With revTPSS, we obtain for Ta3SnO8 (space group No. 3) a theoretical band gap of 0.00 eV.

Calculations on UV2 (space group No. 227) with DFT-PBEsol yield a lowest optical phonon at the zone centre (negative if imaginary) of 96.57 cm⁻¹.